First-principles data

reaction CpH* → (Cp)* + H* on Sc/Si-terminated ScSi(010) (axes c < a < b) by rev-vdW-DF2 (remark: this method missed its lab check) => forward activation barrier from the adsorbed reactant 0.22 eV, TS energy vs. gas-phase reactant -1.21 eV
SiHF3* → SiHF2* + F* on Ir(111) by RPBE//rev-vdW-DF2 (remark: it probably has a faster way to split; the reactant is unbound in this method, so this means little) => forward activation barrier from the adsorbed reactant 1.37 eV
SiFCH3* → SiCH3* + F* on the Si-terminated (10-11) surface of hexagonal MoSi2 by r²SCAN+rVV10//rev-vdW-DF2 (remark: the same calculation in rev-vdW-DF2 missed its lab check) => forward activation barrier from the adsorbed reactant 0.42 eV
Ir(CH2CHCH2)(CO)2(ads) → Ir(CH2CHCH2)(CO)(ads) + CO(ads) on mixed-terminated (Al/Ir) IrAl(110) by rev-vdW-DF2 (remark: this method missed its lab check) => forward activation barrier from the adsorbed reactant 0.27 eV
SiH2CH3(a) → CH3(a) + SiH2(a) on the copper (111) surface by rev-vdW-DF2 (remark: this method missed its lab check) => forward activation barrier from the adsorbed reactant 1.33 eV
CH3CH* → CH3C* + H* on the Si-terminated C54-TiSi2(111) surface by r²SCAN+rVV10//rev-vdW-DF2 (remark: the same calculation in rev-vdW-DF2 missed its lab check) => forward activation barrier from the adsorbed reactant 0.64 eV
CH3C(CH3)N* → CH3C(CH2)N* + H* on Ni(111) by optB88-vdW//rev-vdW-DF2 (remark: the same calculation in rev-vdW-DF2 missed its lab check) => forward activation barrier from the adsorbed reactant 0.93 eV
reaction ring-C6* → chain-C6* on Ru/Si-terminated CsCl-type RuSi(110), chain-C6: a chain of bare carbon atoms, ring-C6: a ring of bare carbon atoms by rev-vdW-DF2 (remark: this method missed its lab check; the surface itself rearranges) => forward activation barrier from the adsorbed reactant 1.55 eV